Relaxed structures from a DFT study of these cases:
- bis(acetylacetonato)dioxomolybdenum adsorbed on a full inhibitor layer of (dimethylamino)trimethylsilane (bound by SiMe3(NMe2) → SiC5H14N* + ½ H2; 2.0 per nm²) on bare W(110)
- the reaction MoO2(acac)2 → MoO(acac)2* + O* (MoO2(acac)2 = bis(acetylacetonato)dioxomolybdenum) at a full inhibitor layer of (dimethylamino)trimethylsilane (bound by SiMe3(NMe2) → SiC5H14N* + ½ H2; 2.0 per nm²) on bare W(110)
- the reaction MoO2(acac)2 → C10H13MoO6* + H* (by C-H scission; MoO2(acac)2 = bis(acetylacetonato)dioxomolybdenum) at a full inhibitor layer of (dimethylamino)trimethylsilane (bound by SiMe3(NMe2) → SiC5H14N* + ½ H2; 2.0 per nm²) on bare W(110)
- bis(acetylacetonato)dioxomolybdenum adsorbed on a full inhibitor layer of (dimethylamino)trimethylsilane (bound by SiMe3(NMe2) → SiC5H14N* + ½ H2; 2.0 per nm²), less one molecule per cell, on bare W(110)
- the reaction MoO2(acac)2 → C10H13MoO6* + H* (by C-H scission; MoO2(acac)2 = bis(acetylacetonato)dioxomolybdenum) at a full inhibitor layer of (dimethylamino)trimethylsilane (bound by SiMe3(NMe2) → SiC5H14N* + ½ H2; 2.0 per nm²), less one molecule per cell, on bare W(110)

They can include metastable forms and reference structures, such as a clean host or a free molecule. Learned potentials proposed many of the starting structures, and made any amorphous part.

A slab (C25H56MoN3O6Si3W84), relaxed in r2SCAN+rVV10 with the first 42 atoms held:
178
Lattice="12.9382 0 0 -5.9863 11.47 0 0 0 30" pbc="T T F"
W 3.862 0.273 6
W 11.586 0.819 6
W 6.373 1.365 6
W 1.159 1.912 6
W 8.883 2.458 6
W 3.669 3.004 6
W -1.545 3.55 6
W 6.179 4.096 6
W 0.965 4.643 6
W 8.69 5.189 6
W 3.476 5.735 6
W -1.738 6.281 6
W 5.986 6.827 6
W 0.772 7.374 6
W 8.497 7.92 6
W 3.283 8.466 6
W -1.931 9.012 6
W 5.793 9.558 6
W 0.579 10.104 6
W -4.635 10.651 6
W 3.09 11.197 6
W 0 0 8.235
W 7.724 0.546 8.235
W 2.51 1.092 8.235
W 10.235 1.639 8.235
W 5.021 2.185 8.235
W -0.193 2.731 8.235
W 7.531 3.277 8.235
W 2.317 3.823 8.235
W 10.042 4.37 8.235
W 4.828 4.916 8.235
W -0.386 5.462 8.235
W 7.338 6.008 8.235
W 2.124 6.554 8.235
W -3.09 7.101 8.235
W 4.635 7.647 8.235
W -0.579 8.193 8.235
W 7.145 8.739 8.235
W 1.931 9.285 8.235
W -3.283 9.832 8.235
W 4.441 10.378 8.235
W -0.772 10.924 8.235
W -1.542 3.538 10.446
W 5.992 6.824 10.435
W 3.864 0.274 10.458
W 11.589 0.827 10.475
W 6.367 1.384 10.46
W 1.158 1.91 10.48
W 8.883 2.455 10.494
W 3.664 2.992 10.471
W 6.185 4.114 10.477
W 0.967 4.645 10.481
W 8.698 5.188 10.474
W 3.483 5.742 10.491
W -1.738 6.267 10.465
W 0.783 7.399 10.484
W 8.489 7.91 10.465
W 3.26 8.45 10.5
W -1.936 9.009 10.463
W 5.777 9.543 10.474
W 0.572 10.13 10.462
W -4.628 10.663 10.469
W 3.066 11.181 10.495
W 10.253 1.649 12.641
W 5.069 2.168 12.604
W 2.297 3.81 12.649
W 4.819 4.896 12.597
W -0.399 5.48 12.577
W -0.58 8.214 12.595
W 7.157 8.749 12.579
W -3.268 9.828 12.593
W 4.415 10.377 12.581
W -0.732 10.919 12.592
W 0.012 0.021 12.651
W 7.756 0.549 12.728
W 2.556 1.051 12.708
W -0.182 2.711 12.696
W 7.564 3.285 12.659
W 10.033 4.377 12.686
W 7.306 6.057 12.684
W -3.097 7.08 12.654
W 2.097 6.502 12.763
W 4.649 7.649 12.763
W 1.855 9.273 12.873
H -2.575 7.752 14.516
C 9.099 0.565 14.582
C 0.838 3.2 14.626
C 9.024 3.981 14.616
O 4.382 7.879 14.595
H 6.399 10.968 14.575
H 9.953 1.311 14.693
H 7.947 3.648 14.7
H 1.89 3.609 14.756
O 2.325 6.463 14.838
O 2.139 9.102 14.756
H 3.61 11.066 14.83
H 7.793 8.335 14.943
N 7.27 6.271 15.008
H -3.948 10.331 15.027
N 2.6 0.907 15.056
H 4.643 1.351 15.218
H 9.552 3.251 15.233
H 0.255 3.931 15.196
H 5.217 5.847 15.234
H -2.203 10.639 15.243
H 6.273 4.431 15.347
C 12.687 0.158 15.44
H 6.458 2.384 15.44
C -2.903 7.093 15.376
H -0.016 7.584 15.364
H 6.105 7.987 15.439
H 0.325 10.607 15.418
Si 0.983 1.566 15.517
H 3.588 2.754 15.485
Si 8.878 5.628 15.469
C 7.136 7.661 15.517
C -3.207 10.982 15.511
C 6.174 5.478 15.608
H -0.371 5.861 15.589
C 3.7 1.685 15.668
H 11.729 0.533 15.805
H -1.967 6.757 15.8
C 1.632 6.401 16.046
C 0.187 6.718 16.001
Mo 3.051 7.988 16.001
H -3.32 7.834 16.066
H 7.049 10.883 16.163
Si 8.305 0.928 16.302
C 6.969 2.24 16.394
C 0.296 10.595 16.512
H 7.434 7.717 16.573
H -3.32 10.898 16.602
H 3.749 1.504 16.75
H 7.355 3.198 16.73
H 6.167 5.598 16.696
H 0.07 9.571 16.829
H -0.531 11.241 16.85
H 10.357 2.197 16.951
C 2.071 5.347 16.969
H -0.172 6.916 17.013
O 4.375 9.211 16.973
H 6.226 1.914 17.128
O 4.008 6.568 17.116
N 1.569 11.022 17.074
H 1.404 4.553 17.276
C 8.955 5.348 17.341
C 9.713 1.457 17.434
C 1.015 1.845 17.386
C 3.322 5.493 17.466
H 9.96 4.983 17.584
H 10.331 0.598 17.701
H 0.054 2.257 17.712
H 1.793 2.543 17.695
H 8.248 4.613 17.725
O 1.976 8.235 17.827
H 1.164 0.908 17.932
H 4.837 4.038 17.865
H 8.811 6.276 17.901
H 6.762 9.314 18.067
C 4.64 9.264 18.231
H 6.029 10.896 18.267
H 9.338 1.906 18.357
C 4.018 4.545 18.386
C 1.405 11.196 18.511
C 5.971 9.855 18.592
H 6.745 0.587 18.769
H 3.335 3.787 18.771
H 0.92 10.311 18.927
C 2.489 8.348 18.982
H 2.363 11.321 19.012
H 4.458 5.093 19.223
C 3.789 8.808 19.23
H 6.154 9.811 19.663
H 0.577 8.203 19.926
C 1.613 7.931 20.128
H 1.65 6.839 20.203
H 4.125 8.871 20.256
H 1.934 8.356 21.078

A slab (C25H56MoN3O6Si3W84), relaxed in r2SCAN+rVV10 with the first 42 atoms held:
178
Lattice="12.9382 0 0 -5.9863 11.47 0 0 0 30" pbc="T T F"
W 3.862 0.273 6
W 11.586 0.819 6
W 6.373 1.365 6
W 1.159 1.912 6
W 8.883 2.458 6
W 3.669 3.004 6
W -1.545 3.55 6
W 6.179 4.096 6
W 0.965 4.643 6
W 8.69 5.189 6
W 3.476 5.735 6
W -1.738 6.281 6
W 5.986 6.827 6
W 0.772 7.374 6
W 8.497 7.92 6
W 3.283 8.466 6
W -1.931 9.012 6
W 5.793 9.558 6
W 0.579 10.104 6
W -4.635 10.651 6
W 3.09 11.197 6
W 0 0 8.235
W 7.724 0.546 8.235
W 2.51 1.092 8.235
W 10.235 1.639 8.235
W 5.021 2.185 8.235
W -0.193 2.731 8.235
W 7.531 3.277 8.235
W 2.317 3.823 8.235
W 10.042 4.37 8.235
W 4.828 4.916 8.235
W -0.386 5.462 8.235
W 7.338 6.008 8.235
W 2.124 6.554 8.235
W -3.09 7.101 8.235
W 4.635 7.647 8.235
W -0.579 8.193 8.235
W 7.145 8.739 8.235
W 1.931 9.285 8.235
W -3.283 9.832 8.235
W 4.441 10.378 8.235
W -0.772 10.924 8.235
W -1.542 3.537 10.447
W 5.992 6.824 10.435
W 3.864 0.274 10.458
W 11.589 0.826 10.475
W 6.367 1.384 10.46
W 1.158 1.91 10.48
W 8.882 2.455 10.493
W 3.664 2.992 10.471
W 6.185 4.114 10.477
W 0.967 4.644 10.48
W 8.698 5.188 10.474
W 3.483 5.742 10.491
W -1.738 6.267 10.465
W 0.783 7.399 10.483
W 8.489 7.91 10.466
W 3.261 8.451 10.499
W -1.936 9.009 10.463
W 5.777 9.544 10.474
W 0.571 10.13 10.462
W -4.628 10.663 10.469
W 3.065 11.181 10.495
W 10.254 1.648 12.64
W 5.069 2.168 12.604
W 2.297 3.809 12.649
W 4.819 4.895 12.596
W -0.4 5.48 12.576
W -0.58 8.213 12.595
W 7.159 8.749 12.58
W -3.267 9.828 12.594
W 4.414 10.378 12.582
W -0.731 10.919 12.592
W 0.013 0.022 12.653
W 7.756 0.548 12.728
W 2.557 1.051 12.708
W -0.181 2.712 12.696
W 7.564 3.284 12.659
W 10.034 4.375 12.686
W 7.307 6.056 12.683
W -3.094 7.077 12.657
W 2.097 6.503 12.76
W 4.648 7.65 12.761
W 1.854 9.273 12.875
H -2.476 7.678 14.513
C 9.108 0.559 14.576
C 0.837 3.198 14.625
C 9.023 3.982 14.616
O 4.376 7.871 14.593
H 6.399 10.958 14.567
H 9.962 1.304 14.687
H 7.946 3.646 14.696
H 1.89 3.606 14.755
O 2.319 6.461 14.836
O 2.139 9.101 14.756
H 3.621 11.059 14.823
H 7.773 8.337 14.937
N 7.263 6.269 15.004
H -3.933 10.329 15.024
N 2.604 0.908 15.056
H 4.644 1.361 15.222
H 9.55 3.251 15.234
H 0.255 3.928 15.197
H 5.211 5.832 15.211
H -2.191 10.646 15.249
H 6.275 4.425 15.349
C 12.692 0.148 15.431
C -2.902 7.089 15.38
H -0.019 7.604 15.371
H 6.092 7.977 15.447
H 0.331 10.607 15.424
Si 0.982 1.561 15.512
H 6.466 2.376 15.451
H 3.583 2.759 15.488
Si 8.872 5.629 15.468
C 7.125 7.658 15.515
C -3.198 10.984 15.512
C 6.166 5.473 15.599
H -0.382 5.879 15.557
C 3.7 1.691 15.67
H 11.735 0.516 15.805
H -2.004 6.756 15.888
C 1.622 6.4 16.041
C 0.178 6.723 15.99
H -3.348 7.868 16.004
Mo 3.048 7.983 16.001
H 7.062 10.872 16.15
Si 8.32 0.922 16.3
C 6.99 2.238 16.399
C 0.305 10.599 16.518
H 7.433 7.713 16.568
H -3.317 10.899 16.603
H 7.384 3.196 16.723
H 6.146 5.604 16.685
H 3.747 1.509 16.752
H 0.072 9.577 16.84
H 10.388 2.172 16.934
H -0.517 11.253 16.855
C 2.056 5.345 16.965
H -0.185 6.903 17.005
O 4.377 9.2 16.974
H 6.255 1.918 17.145
O 3.999 6.555 17.11
N 1.583 11.017 17.074
H 1.383 4.556 17.274
C 8.934 5.356 17.343
C 9.733 1.448 17.427
C 1.006 1.839 17.382
C 3.307 5.485 17.461
H 9.897 4.895 17.586
H 10.34 0.585 17.709
H 0.043 2.249 17.703
H 1.781 2.538 17.694
H 8.157 4.699 17.735
O 1.978 8.227 17.831
H 1.154 0.902 17.928
H 4.817 4.025 17.867
H 8.883 6.299 17.895
H 6.768 9.292 18.06
C 4.647 9.246 18.231
H 9.362 1.916 18.342
H 6.038 10.875 18.269
C 3.998 4.535 18.385
C 1.429 11.19 18.513
C 5.98 9.832 18.59
H 6.775 0.584 18.776
H 3.312 3.781 18.77
H 0.942 10.306 18.93
C 2.496 8.33 18.985
H 2.391 11.31 19.008
H 4.438 5.085 19.221
C 3.798 8.787 19.231
H 6.168 9.783 19.661
H 0.59 8.185 19.94
C 1.625 7.904 20.132
H 1.656 6.812 20.192
H 4.137 8.843 20.257
H 1.954 8.316 21.084

A slab (C25H56MoN3O6Si3W84), relaxed in r2SCAN+rVV10 with the first 42 atoms held:
178
Lattice="12.9382 0 0 -5.9863 11.47 0 0 0 30" pbc="T T F"
W 3.862 0.273 6
W 11.586 0.819 6
W 6.373 1.365 6
W 1.159 1.912 6
W 8.883 2.458 6
W 3.669 3.004 6
W -1.545 3.55 6
W 6.179 4.096 6
W 0.965 4.643 6
W 8.69 5.189 6
W 3.476 5.735 6
W -1.738 6.281 6
W 5.986 6.827 6
W 0.772 7.374 6
W 8.497 7.92 6
W 3.283 8.466 6
W -1.931 9.012 6
W 5.793 9.558 6
W 0.579 10.104 6
W -4.635 10.651 6
W 3.09 11.197 6
W 0 0 8.235
W 7.724 0.546 8.235
W 2.51 1.092 8.235
W 10.235 1.639 8.235
W 5.021 2.185 8.235
W -0.193 2.731 8.235
W 7.531 3.277 8.235
W 2.317 3.823 8.235
W 10.042 4.37 8.235
W 4.828 4.916 8.235
W -0.386 5.462 8.235
W 7.338 6.008 8.235
W 2.124 6.554 8.235
W -3.09 7.101 8.235
W 4.635 7.647 8.235
W -0.579 8.193 8.235
W 7.145 8.739 8.235
W 1.931 9.285 8.235
W -3.283 9.832 8.235
W 4.441 10.378 8.235
W -0.772 10.924 8.235
W 3.859 0.277 10.455
W 11.586 0.821 10.47
W 6.362 1.371 10.451
W 1.153 1.915 10.48
W 8.871 2.445 10.472
W 3.661 2.995 10.47
W -1.549 3.545 10.455
W 6.188 4.114 10.481
W 0.975 4.654 10.486
W 8.69 5.193 10.47
W 3.486 5.748 10.496
W -1.734 6.279 10.462
W 6.002 6.821 10.453
W 0.785 7.398 10.491
W 8.486 7.919 10.453
W 3.267 8.45 10.518
W -1.938 9.013 10.462
W 5.781 9.539 10.473
W 0.574 10.126 10.461
W -4.628 10.666 10.469
W 3.071 11.175 10.494
W 0.019 0.036 12.649
W 10.258 1.688 12.644
W 5.053 2.17 12.586
W 7.547 3.306 12.638
W 2.294 3.829 12.639
W 10.011 4.314 12.617
W 4.836 4.908 12.6
W -0.41 5.549 12.609
W -3.046 7.087 12.614
W -0.57 8.255 12.619
W 7.177 8.738 12.577
W -3.237 9.806 12.6
W 4.409 10.387 12.594
W -0.727 10.924 12.597
W 7.759 0.545 12.686
W 2.558 1.06 12.711
W -0.18 2.713 12.683
W 7.365 6.009 12.737
W 2.071 6.509 12.823
W 4.667 7.636 12.776
W 1.86 9.272 12.896
C -2.367 5.708 14.327
C 9.29 0.456 14.424
H 6.442 10.98 14.549
H 10.127 1.243 14.575
C 0.798 3.265 14.613
H 10.284 4.609 14.563
O 4.419 7.806 14.616
H 1.828 3.72 14.75
H -1.322 5.777 14.713
H 8.003 8.717 14.67
H 3.832 10.964 14.694
O 2.201 9.134 14.775
O 2.257 6.528 14.888
H 6.283 8.193 15.04
N 2.639 1.053 15.053
N 7.729 6.647 15.096
H -3.801 10.458 15.122
H 4.656 1.608 15.178
H 7.999 3.217 15.209
H 0.19 3.99 15.171
H 6.537 2.237 15.327
C 7.337 8.062 15.276
H -2.084 10.859 15.302
C 12.763 0.164 15.408
H 3.536 2.962 15.428
H 0.388 10.776 15.385
Si 0.987 1.633 15.496
H 5.753 6.061 15.518
H -0.092 7.54 15.454
C 3.701 1.906 15.632
C -3.097 11.164 15.57
Si 9.459 6.433 15.672
H -2.362 8.667 15.685
H 11.809 0.483 15.829
C 7.467 2.484 15.836
H 6.965 4.807 15.821
C 6.752 5.864 15.901
Mo 3.113 8.015 16.018
Si 8.529 0.981 16.103
C 1.645 6.478 16.148
H 7.19 10.888 16.093
H -0.434 6.019 16.333
C 0.225 6.893 16.277
H 7.462 8.394 16.313
C -2.801 8.002 16.429
C 0.362 10.837 16.477
H 3.775 1.748 16.716
H 10.609 2.204 16.671
H -3.197 11.127 16.665
H 5.538 0.051 16.773
H 7.23 2.958 16.794
H 9.09 4.218 16.812
O 4.483 9.249 16.941
H 0.12 9.839 16.858
C 2.116 5.397 17.022
H 6.767 6.173 16.953
H -3.554 8.552 16.997
N 1.64 11.281 17.003
C 9.456 5.204 17.087
O 4.08 6.583 17.103
H -2.018 7.718 17.132
C 9.937 1.537 17.218
H 0.12 7.436 17.218
H 1.455 4.597 17.329
C 0.991 1.903 17.369
H -2.448 5.09 17.426
C 3.395 5.508 17.451
H 10.518 0.695 17.598
H 0.026 2.314 17.684
H 1.764 2.601 17.689
H 4.959 4.085 17.705
O 2.066 8.409 17.828
H 1.136 0.966 17.916
H 8.869 5.562 17.937
H 9.557 2.097 18.077
H 6.225 10.908 18.078
H 6.869 9.277 18.159
C 4.741 9.369 18.195
C 4.139 4.518 18.287
C 7.504 0.063 18.431
C 6.085 9.933 18.547
H 3.492 3.712 18.633
H 6.881 0.947 18.657
H 8.478 0.193 18.901
H 1.032 10.676 18.906
C 2.562 8.574 18.985
H 4.585 5.019 19.149
C 3.871 9.005 19.218
H 6.21 10.036 19.623
H 0.645 8.613 19.928
C 1.653 8.253 20.136
H 1.592 7.164 20.227
H 4.201 9.123 20.24
H 2.009 8.665 21.078

A slab (C15H42N3Si3W84), relaxed in r2SCAN+rVV10 with the first 42 atoms held:
147
Lattice="12.9382 0 0 -5.9863 11.47 0 0 0 25" pbc="T T F"
W 3.862 0.273 6
W 11.586 0.819 6
W 6.373 1.365 6
W 1.159 1.912 6
W 8.883 2.458 6
W 3.669 3.004 6
W -1.545 3.55 6
W 6.179 4.096 6
W 0.965 4.643 6
W 8.69 5.189 6
W 3.476 5.735 6
W -1.738 6.281 6
W 5.986 6.827 6
W 0.772 7.374 6
W 8.497 7.92 6
W 3.283 8.466 6
W -1.931 9.012 6
W 5.793 9.558 6
W 0.579 10.104 6
W -4.635 10.651 6
W 3.09 11.197 6
W 0 0 8.235
W 7.724 0.546 8.235
W 2.51 1.092 8.235
W 10.235 1.639 8.235
W 5.021 2.185 8.235
W -0.193 2.731 8.235
W 7.531 3.277 8.235
W 2.317 3.823 8.235
W 10.042 4.37 8.235
W 4.828 4.916 8.235
W -0.386 5.462 8.235
W 7.338 6.008 8.235
W 2.124 6.554 8.235
W -3.09 7.101 8.235
W 4.635 7.647 8.235
W -0.579 8.193 8.235
W 7.145 8.739 8.235
W 1.931 9.285 8.235
W -3.283 9.832 8.235
W 4.441 10.378 8.235
W -0.772 10.924 8.235
W 5.804 9.55 10.447
W 3.86 0.266 10.476
W 11.58 0.82 10.472
W 6.358 1.366 10.456
W 1.162 1.915 10.481
W 8.879 2.454 10.48
W 3.664 2.985 10.461
W -1.549 3.545 10.471
W 6.191 4.113 10.467
W 0.955 4.643 10.474
W 8.692 5.203 10.488
W 3.478 5.732 10.458
W -1.74 6.278 10.485
W 5.986 6.83 10.472
W 0.781 7.394 10.471
W 8.487 7.91 10.477
W 3.29 8.477 10.481
W -1.94 9.006 10.478
W 0.581 10.113 10.486
W -4.623 10.669 10.478
W 3.072 11.189 10.482
W 0.014 0.029 12.613
W 5.035 2.179 12.586
W 7.531 3.289 12.607
W 2.309 3.862 12.619
W 4.788 4.929 12.594
W -0.331 5.483 12.622
W 2.156 6.596 12.614
W 4.626 7.666 12.625
W -0.561 8.199 12.626
W 7.147 8.748 12.591
W -3.269 9.814 12.62
W 4.447 10.375 12.622
W -0.755 10.919 12.628
W 7.748 0.521 12.663
W 10.242 1.699 12.666
W -0.188 2.705 12.674
W 10.009 4.356 12.659
W -3.077 7.07 12.699
W 2.505 1.1 12.778
W 7.303 6.017 12.777
W 1.905 9.242 12.815
C 9.383 0.287 14.312
C 0.715 3.694 14.46
H 4.219 10.943 14.512
H 1.775 4.145 14.56
C -2.715 5.765 14.559
H 10.046 4.644 14.703
H 9.899 1.191 14.761
H 0.164 4.522 14.955
H -1.719 5.929 15.004
H 4.569 1.76 15.14
N 2.486 1.414 15.168
H 6.091 4.138 15.247
N 7.318 5.858 15.2
N 1.992 9.312 15.218
H 3.605 3.222 15.345
H 7.829 3.792 15.259
H 12.381 0.281 15.354
H 2.868 7.402 15.406
H 4.028 8.733 15.418
H -4.484 8.782 15.406
H -0.124 9.412 15.419
H 5.886 0.218 15.496
H 5.292 6.338 15.515
H 6.373 7.735 15.508
H -4.27 10.941 15.499
C 3.675 2.171 15.626
C 7.054 4.467 15.646
H 0.571 7.794 15.552
H -2.512 11.059 15.551
Si 0.965 2.286 15.68
Si 2.304 11.051 15.665
C 2.545 0.09 15.834
Si 8.964 6.375 15.783
C 6.274 6.7 15.834
C 3.044 8.419 15.77
C 0.717 8.846 15.819
C -0.383 1.065 16.097
H 6.873 1.521 16.125
C 6.716 0.439 16.165
H 11.62 1.624 16.199
C -3.959 8.198 16.163
H -2.92 8.544 16.162
H 3.802 2.081 16.713
H 7.039 4.399 16.741
H 2.512 0.197 16.929
H 6.338 6.645 16.931
H 3.023 8.421 16.867
H 0.745 8.937 16.915
H -0.164 0.596 17.063
H 8.546 8.398 17.148
H 4.348 10.666 17.093
H 6.447 0.165 17.19
C 3.345 11.071 17.233
C 1.32 3.112 17.339
H 2.033 3.935 17.263
H 9.437 4.447 17.333
C 9.305 5.527 17.431
H 9.441 0.642 17.554
H 0.379 3.527 17.716
H -2.7 5.937 17.83
H 1.685 2.41 18.094
H 2.865 10.53 18.054
H 8.529 5.71 18.179

A slab (C25H56MoN3O6Si3W84, net moment 1.2 μB), relaxed in r2SCAN+rVV10 with the first 42 atoms held:
178
Lattice="12.9382 0 0 -5.9863 11.47 0 0 0 30" pbc="T T F"
W 3.862 0.273 6
W 11.586 0.819 6
W 6.373 1.365 6
W 1.159 1.912 6
W 8.883 2.458 6
W 3.669 3.004 6
W -1.545 3.55 6
W 6.179 4.096 6
W 0.965 4.643 6
W 8.69 5.189 6
W 3.476 5.735 6
W -1.738 6.281 6
W 5.986 6.827 6
W 0.772 7.374 6
W 8.497 7.92 6
W 3.283 8.466 6
W -1.931 9.012 6
W 5.793 9.558 6
W 0.579 10.104 6
W -4.635 10.651 6
W 3.09 11.197 6
W 0 0 8.235
W 7.724 0.546 8.235
W 2.51 1.092 8.235
W 10.235 1.639 8.235
W 5.021 2.185 8.235
W -0.193 2.731 8.235
W 7.531 3.277 8.235
W 2.317 3.823 8.235
W 10.042 4.37 8.235
W 4.828 4.916 8.235
W -0.386 5.462 8.235
W 7.338 6.008 8.235
W 2.124 6.554 8.235
W -3.09 7.101 8.235
W 4.635 7.647 8.235
W -0.579 8.193 8.235
W 7.145 8.739 8.235
W 1.931 9.285 8.235
W -3.283 9.832 8.235
W 4.441 10.378 8.235
W -0.772 10.924 8.235
W 6.361 1.373 10.45
W 3.858 0.278 10.454
W 11.586 0.821 10.47
W 1.153 1.916 10.481
W 8.87 2.446 10.472
W 3.661 2.997 10.471
W -1.549 3.545 10.455
W 6.187 4.114 10.483
W 0.975 4.654 10.486
W 8.69 5.193 10.471
W 3.485 5.75 10.5
W -1.734 6.279 10.462
W 6.002 6.82 10.453
W 0.787 7.401 10.493
W 8.487 7.919 10.452
W 3.266 8.449 10.52
W -1.937 9.013 10.462
W 5.782 9.538 10.472
W 0.574 10.129 10.457
W -4.628 10.666 10.469
W 3.069 11.173 10.492
W 0.022 0.036 12.649
W 10.257 1.687 12.643
W 5.053 2.169 12.586
W 7.547 3.307 12.64
W 2.292 3.831 12.639
W 10.013 4.312 12.617
W 4.835 4.906 12.6
W -0.414 5.553 12.612
W -3.048 7.088 12.612
W -0.574 8.255 12.612
W 7.176 8.736 12.576
W -3.238 9.807 12.599
W 4.416 10.389 12.587
W -0.726 10.925 12.593
W 7.757 0.545 12.681
W 2.557 1.057 12.71
W -0.18 2.712 12.684
W 7.366 6.008 12.737
W 2.056 6.505 12.836
W 4.669 7.635 12.789
W 1.857 9.285 12.95
C -2.348 5.707 14.317
C 9.29 0.449 14.42
H 6.422 10.978 14.54
H 10.128 1.234 14.574
C 0.801 3.254 14.617
H 10.302 4.608 14.558
O 4.435 7.774 14.622
H -1.306 5.778 14.709
H 8.005 8.719 14.662
H 3.828 10.955 14.687
H 1.832 3.705 14.754
O 2.177 9.137 14.766
O 2.243 6.502 14.88
N 2.641 1.042 15.05
N 7.744 6.649 15.097
H 6.291 8.189 15.056
H -3.793 10.445 15.112
H 4.659 1.597 15.172
H 8.001 3.206 15.203
H 0.194 3.979 15.175
H 6.537 2.228 15.326
C 7.349 8.063 15.279
H -2.077 10.851 15.298
C 12.762 0.152 15.401
H 3.538 2.951 15.432
H 0.372 10.78 15.398
Si 0.989 1.619 15.496
H 5.771 6.054 15.523
H -0.077 7.459 15.526
C 3.704 1.893 15.629
C -3.092 11.153 15.563
Si 9.477 6.432 15.665
H -2.322 8.655 15.681
H 11.814 0.472 15.835
C 7.469 2.475 15.832
H 6.99 4.806 15.827
C 6.772 5.862 15.904
Si 8.528 0.97 16.102
Mo 3.134 7.962 16.058
H 7.19 10.867 16.077
C 1.684 6.414 16.17
C 0.256 6.798 16.332
H 7.487 8.399 16.313
H -0.391 5.913 16.372
C -2.772 7.997 16.423
C 0.36 10.825 16.49
H 3.781 1.731 16.712
H 10.612 2.192 16.665
H -3.195 11.112 16.658
H 5.534 0.029 16.806
H 7.234 2.952 16.79
H 9.105 4.212 16.793
H 0.131 9.819 16.861
C 2.191 5.319 17.004
H 6.785 6.174 16.956
H -3.521 8.556 16.986
O 4.513 9.232 16.979
N 1.641 11.273 17.006
C 9.475 5.196 17.073
H -1.995 7.704 17.131
C 9.939 1.526 17.214
O 4.124 6.564 17.174
H 1.555 4.488 17.279
H 0.15 7.32 17.285
C 0.992 1.868 17.372
H -2.428 5.077 17.409
C 3.46 5.459 17.461
H 10.518 0.683 17.594
H 0.035 2.293 17.69
H 1.777 2.545 17.708
H 5.033 4.04 17.699
H 1.117 0.921 17.904
H 8.89 5.55 17.926
O 2.08 8.373 17.865
H 9.562 2.088 18.072
H 6.229 10.905 18.116
H 6.889 9.28 18.198
C 4.761 9.352 18.228
C 4.208 4.461 18.283
C 7.52 0.046 18.437
H 3.565 3.645 18.614
C 6.1 9.93 18.586
H 6.899 0.93 18.673
H 8.498 0.173 18.898
H 1.052 10.656 18.91
C 2.579 8.555 19.017
H 4.647 4.951 19.156
C 3.887 8.989 19.251
H 6.224 10.034 19.662
H 0.66 8.602 19.956
C 1.669 8.252 20.174
H 1.615 7.165 20.288
H 4.211 9.118 20.274
H 2.021 8.685 21.109
